| crystal | space group | theory | phonon-limited resistivity at 300 K [μΩ cm] |
|---|---|---|---|
| Mg₃Ti₂B₁₀ (magnesium titanium boride) | No. 191 | DFT (r2SCAN) | 8.6 |